| compound | space group | system | functional | work function [eV] |
|---|---|---|---|---|
| Si3 V5 | I4/mcm | (101) slab | DFT (PBEsol) | 4.3 |